Q: What does RPBE//rev-vdW-DF2 give for SiHCl₃(a) → SiCl₃(a) + H(a) on Si-terminated t-WSi₂(112) predosed to a coverage of 6.4 Br atoms/nm² (periodic surface cell of 1.24 square nanometres) (remark: the surface itself rearranges; the layer has a lower arrangement that the search missed; the barrier may be too high, as the path starts above the reactants' lowest state; the layer rearranges into a higher form than its reference, and a lower one may exist; the reactant is unbound in this method, so this means little)?
A: The ETS − EIS, with the adsorbed reactant as initial state is 2.63 eV.

Q: What does RPBE//rev-vdW-DF2 give for Cl elimination from adsorbed SiH₃Cl to adsorbed SiH₃ on Si-terminated RhSi(011) (MnP-type, lattice axes b < a < c) carrying 10.1 F/nm² (periodic surface cell of 1.58 square nanometres) (remark: the surface itself rearranges; the layer rearranges into a lower form than its reference; an adsorbed state may be short-lived; the layer has a lower arrangement that the search missed; the barrier may be too high, as the path starts above the reactants' lowest state; counts from the reactant's rearranged layer; the top may be too high, as its layer is in a higher form than the reactant's; may include a further rebuilding of the surface; a lower path, on which other bonds change too, may exist; DFT didn't follow the whole path; the reactant is unbound in this method, so this means little)?
A: The ETS − EIS, with the adsorbed reactant as initial state is 3.82 eV.

Task: estimate the r2SCAN+rVV10//rev-vdW-DF2 result for SiH₃N(CH₃)₂_ad → N(CH₃)₂_ad + SiH₃_ad on Co-precovered CoSi₂(111) (Si-term., 5.4 Co_ad/nm²) (periodic surface cell of 1.12 square nanometres) (remark: the same calculation in rev-vdW-DF2 missed its lab check on clean surfaces' barriers; may include the slab's own magnetism; an adsorbed state may be short-lived; it may split as it lands).
Answer: ETS − EIS, with the adsorbed reactant as initial state 1.51 eV

Q: What does optB88-vdW//rev-vdW-DF2 give for the reaction Ru(C6H6)(chd)* → Ru(C6H6)* + chd* on Ru(10-15) precovered with 5.9 NH per nm² (1.69 nm² cell, chd: 1,3-cyclohexadiene) (remark: the same calculation in rev-vdW-DF2 missed its lab check on clean surfaces' barriers; the layer rearranges into a higher form than its reference, and a lower one may exist; the barrier may be far too high, as the path may not begin at the reactant's lowest pose; the search may have missed a lower arrangement of the layer; DFT didn't follow the whole path)?
A: The ETS − EIS, with the adsorbed reactant as initial state is 1.10 eV.